Crystal  Symmetry  Method  Remark  Result
cubic SnCuAgTi  F-43m  DFT-PBEsol  without LO-TO splitting  highest phonon wavenumber at q = 0 (without LO–TO splitting) 177 cm-1
Hf2Zr3MoN6  P-62m  HSEsol  -  calculated band gap Eg 0.00 eV